First-principles data

Task: estimate the r2SCAN shifted to the HSE06 gap result for RhLaO₃ [Imma].
Answer: calculated offset of the absorption onset above the band gap 0.29 eV, absorption threshold for vertical transitions at α = 10 μm⁻¹ 2.61 eV, direct contribution to the absorption coefficient at 589 nm 0.061 per μm and maximum theoretical PV efficiency for a 0.5-micrometer-thick absorber (direct absorption only) 13.8 %

Q: What does r2SCAN meta-GGA give for K2NdP5O15 [Cc]?
A: The K0 is 52 GPa.

Task: estimate the r2SCAN+U+rVV10 result for Mn₅AgI₁₂ [C2/m].
Answer: heat of formation -0.72 eV/atom

Task: estimate the r2SCAN meta-GGA result for Sn₆GaSr₂ [Amm2].
Answer: real permittivity ε′ at 633 nm -4.5 and imaginary part of the relative permittivity at 633 nm 22

Task: estimate the r2SCAN meta-GGA result for Mg₃Y₂Sr [P4/mmm].
Answer: wavelength at the reflectance minimum 440 nm and reflectance at the local minimum of the reflection spectrum 50 %

Q: What does r2SCAN+U give for V₂HfBa₃O₉ [C2]?
A: The heat of formation is -3.17 eV/atom.

Task: estimate the r2SCAN meta-GGA result for Zn₃Cu₂Mg [Cmcm].
Answer: Bader partial charge averaged over Mg sites 1.54 e, Bader partial charge averaged over Cu sites -0.66 e and Bader partial charge averaged over Zn sites -0.07 e

Q: What does r2SCAN+rVV10 give for Y2In3PuTe6 [C2/m]?
A: The E(VB) − E(VB−1) in the spin channel of the valence-band maximum is 0.52 eV.

Task: estimate the r2SCAN meta-GGA result for GaCu₂NiLa [Imm2].
Answer: free-carrier plasma energy without interband screening 5.07 eV, minimum unscreened plasma energy over polarizations 3.20 eV, lowest plasmon energy 12.81 eV, negative of the ratio of the real to the imaginary part of the permittivity at 633 nm 0.57, opaque-surface solar absorptance α_sol 33 % and luminous transmittance of a 10 nm thick film 26 %

Task: estimate the HSE06 hybrid DFT result for BiAl₂P [I4̄2d].
Answer: calculated band-gap energy 1.45 eV

Task: estimate the r2SCAN shifted to the HSE06 gap result for CmWN₃ [Ama2].
Answer: RI at 589 nm (along a) 2.94, real part of the refractive index for E ∥ b at 589 nm 2.79 and refractive index nc at 589 nm 2.94

Task: estimate the r2SCAN meta-GGA result for GaCo₄Y [F4̄3m].
Answer: plasma frequency 3.85 eV, Fermi velocity vF (rms) 2.57 ×10⁵ m/s, ρ·λ 9.74 ×10⁻¹⁶ Ω m² and degree of transport spin polarisation 16 %